Calculated properties

Calculations on gaseous InCl(NEt2) (name: chloro(diethylamido)indium) with CCSD(T)//ωB97X-D3(BJ) (remark: not checked against measurements) yield a vertical ionization energy of 8.43 eV, a vertical electron affinity of 1.54 eV and an adiabatic electron affinity of 2.59 eV.
With r²SCAN-D4//ωB97X-D3(BJ), we obtain for gaseous GaMe2(hmds) (name: (bis(trimethylsilyl)amido)dimethylgallium) (remark: this method's mean absolute error is over its lab check's limit) a vertical ionization energy of 7.75 eV.
Calculations on gaseous Ti(tBu)(OMe)3 (name: (tert-butyl)trimethoxotitanium) with PBE0-D3(BJ)//ωB97X-D3(BJ) (remark: not checked against measurements) yield a vertical ionization energy of 7.71 eV, an adiabatic ionization energy of 6.90 eV, an adiabatic electron affinity of 0.28 eV and an anion vertical detachment energy of 1.03 eV.
Calculations on gaseous Mo(CO)5(NMe3) (name: pentacarbonyl(trimethylamine)molybdenum) with PBE0-D3(BJ)//ωB97X-D3(BJ) (remark: not checked against measurements) yield a vertical ionization energy of 7.67 eV, an adiabatic ionization energy of 7.44 eV, a vertical electron affinity of 0.39 eV, an adiabatic electron affinity (the anion is in loosely held pieces) of 0.89 eV and an anion vertical detachment energy (the anion is in loosely held pieces) of 2.15 eV.
With CCSD(T)//ωB97X-D3(BJ), we obtain for gaseous PtF5 (name: platinum pentafluoride) (remark: not checked against measurements; a large triples correction) a vertical ionization energy of 13.25 eV.
Calculations on gaseous La(NH2)(OiPr)2 (name: amidodiisopropoxolanthanum) with r²SCAN-D4//ωB97X-D3(BJ) (remark: not checked against measurements) yield a vertical ionization energy of 7.64 eV, an adiabatic ionization energy of 7.18 eV, a vertical electron affinity of 0.38 eV, an adiabatic electron affinity of 0.48 eV and an anion vertical detachment energy of 0.56 eV.
With CCSD(T)//ωB97X-D3(BJ), we obtain for gaseous SnMe2(iPr) (name: isopropyldimethyltin) (remark: not checked against measurements) a vertical ionization energy of 7.05 eV, an adiabatic ionization energy of 6.26 eV, a vertical electron affinity of 1.04 eV, an adiabatic electron affinity of 1.71 eV and an anion vertical detachment energy of 2.09 eV.
With PBE0-D3(BJ)//ωB97X-D3(BJ), we obtain for gaseous P(SiMe3)Cl2 (name: dichloro(trimethylsilyl)phosphine) (remark: not checked against measurements) a vertical ionization energy of 8.56 eV, an adiabatic ionization energy of 7.96 eV, an adiabatic electron affinity of 1.29 eV and an anion vertical detachment energy of 3.21 eV.
With r²SCAN-D4//ωB97X-D3(BJ), we obtain for gaseous MgCl(NiPr2) (name: chloro(diisopropylamido)magnesium) (remark: not checked against measurements) a vertical ionization energy of 7.34 eV, an adiabatic ionization energy of 7.09 eV, an adiabatic electron affinity of 0.63 eV and an anion vertical detachment energy of 1.60 eV.
Calculations on gaseous Mg(EtCp)(NH2) (name: amido(ethylcyclopentadienyl)magnesium) with PBE0-D3(BJ)//ωB97X-D3(BJ) (remark: not checked against measurements) yield a vertical ionization energy of 7.76 eV and an adiabatic ionization energy of 7.78 eV.
With CCSD(T)//ωB97X-D3(BJ), we obtain for gaseous Si(nBu)Cl3 (name: butyltrichlorosilane) (remark: not checked against measurements) a vertical ionization energy of 10.93 eV, an adiabatic ionization energy of 10.00 eV and an anion vertical detachment energy of 2.45 eV.